crystal & symmetry & functional & result \\
\hline
Mg6IrPd5 & Cmmm & r2SCAN & calculated energy gap 0.00 eV \\
Li3BP2O8 & P-1 & r2SCAN & elastic stiffness C45 -6.2 GPa; elastic stiffness C46 5.0 GPa; elastic stiffness C56 -0.8 GPa \\
Dy4N2Te3 & P2_1/c & r2SCAN+rVV10 shifted to the HSE06 gap & refractive index in the long-wavelength limit 2.75; ion-clamped dielectric constant 7.54; 589 nm refractive index 3.04; long-wavelength birefringence 0.152; optical anisotropy Δn (589 nm) 0.247; E_onset (direct absorption, α = 1/μm) 2.58 eV \\
ZnSnGe2O6 & C2/c & r2SCAN & E above hull 106 meV/atom; cohesive energy (E_coh) 4.57 eV per atom; density ρ 4.82 g/cm3; formation energy per atom including spin-orbit coupling -1.610 eV per atom \\